Simulation summary

AgSnGeS₄ (space group No. 74); r2SCAN; real part ε1 of the complex permittivity for 633 nm light 9.1; ε2 at 633 nm 3.1
intermetallic Sr₂NiPd₃Sn₄ (space group No. 115); r2SCAN; real part ε1 of the complex permittivity for 633 nm light -8.5; ε2 at 633 nm 10
intermetallic Mg₈RuAg₂ (space group No. 71); r2SCAN; real part ε1 of the complex permittivity for 633 nm light -6.0; ε2 at 633 nm 25
intermetallic LaNiIr₂Al₄ (space group No. 166); r2SCAN; real part ε1 of the complex permittivity for 633 nm light -3.6; ε2 at 633 nm 16
La₅B₂N₆ (space group No. 12); r2SCAN; real part ε1 of the complex permittivity for 633 nm light 6.5; ε2 at 633 nm 2.9
MgHf4N5 (space group I4/m); r2SCAN; real part ε1 of the complex permittivity for 633 nm light -11; ε2 at 633 nm 5.7
Li5HgCd4 (space group P4/mmm); r2SCAN; real part ε1 of the complex permittivity for 633 nm light -20; ε2 at 633 nm 14
intermetallic Au₆Ga₂Sn (space group No. 12); r2SCAN; real part ε1 of the complex permittivity for 633 nm light -17; ε2 at 633 nm 17